DFT results

AlCoCu [P2₁/m, no. 11] was studied in DFT-r2SCAN, where its net moment equals 0.57 μB/atom.